1. Ge(111) with 1/3 ML each of As, Cl and F under +3% strain: VASP (PBE) (remark: counted from the hydrogen-terminated face) surface stress change 0.454 N/m